DFT results

AlIr in Pm-3m, no. 221, Sc incorporated on the Ir sublattice (Sc_Ir) / DFT-r2SCAN / Sc Bader charge 1.41 e / magnetic moment on the Sc atom 0 μ_B / V_rel 8.4 Å³ / minimum Sc-Al distance 2.70 angstrom / minimum Sc-Ir distance 2.94 angstrom